{"formula": "C3H6NO2S(1−) (solvent: water)", "case": "singlet, protonated at thiol S; ligand, in any protonation state: L-cysteinate", "xc": "ωB97M-V/SMD//B3LYP-D4 with no outer waters", "IAO-derived charge q on the most negatively charged ligating atom [e]": -0.78, "most positive IAO partial charge among the hydrogen atoms [e]": 0.290}
{"formula": "aqueous C3H5N2⁺", "case": "singlet, protonated at ring N ×2; ligand, in any protonation state: imidazole", "xc": "ωB97M-V/SMD//B3LYP-D4 with no outer waters", "IAO-derived charge q on the most negatively charged ligating atom [e]": -0.31, "most positive IAO partial charge among the hydrogen atoms [e]": 0.393}
{"formula": "water-solvated C4H4O4", "case": "singlet, protonated at carboxyl O ×2; ligand, in any protonation state: maleate", "xc": "ωB97M-V/SMD//B3LYP-D4 with no outer waters", "IAO-derived charge q on the most negatively charged ligating atom [e]": -0.59, "most positive IAO partial charge among the hydrogen atoms [e]": 0.434}
{"formula": "water-solvated C3H7NO3", "case": "singlet, protonated at alcohol O and amine N; ligand, in any protonation state: L-serinate", "xc": "ωB97M-V/SMD//B3LYP-D4 with no outer waters", "IAO-derived charge q on the most negatively charged ligating atom [e]": -0.75, "most positive IAO partial charge among the hydrogen atoms [e]": 0.405}
{"formula": "aqueous C3H10N2", "case": "singlet; ligand, in any protonation state: 1,3-diaminopropane", "xc": "ωB97M-V/SMD//B3LYP-D4 with no outer waters", "IAO-derived charge q on the most negatively charged ligating atom [e]": -0.72, "most positive IAO partial charge among the hydrogen atoms [e]": 0.289}
{"formula": "aqueous C4H2O4²⁻", "case": "singlet; ligand, in any protonation state: maleate", "xc": "ωB97M-V/SMD//B3LYP-D4 with no outer waters", "IAO-derived charge q on the most negatively charged ligating atom [e]": -0.79}
{"formula": "aqueous C2F3O2⁻", "case": "singlet; ligand, in any protonation state: trifluoroacetate", "xc": "ωB97M-V/SMD//B3LYP-D4 with no outer waters", "IAO-derived charge q on the most negatively charged ligating atom [e]": -0.73}
{"formula": "water-solvated C2H6O2", "case": "singlet, protonated at alcohol O ×2; ligand, in any protonation state: ethylene glycol", "xc": "ωB97M-V/SMD//B3LYP-D4 with no outer waters", "IAO-derived charge q on the most negatively charged ligating atom [e]": -0.66, "most positive IAO partial charge among the hydrogen atoms [e]": 0.400}